Simulation summary

[LDA] L12 Pt3In [Pm-3m] (remark: without LO-TO splitting): maximum zone-center phonon frequency (no LO-TO splitting) = 192 cm^-1
[r2SCAN] TiNbPd2 [P4/mmm] (remark: without LO-TO splitting): maximum zone-center phonon frequency (no LO-TO splitting) = 264 cm^-1